We ran OFR2 on TiSiP [P4/nmm, tetragonal] (+0.5% uniaxial strain along [110]) and found that its density of states N(E) averaged over approximately EF ± 0.2 eV is 0.354 states/eV per atom.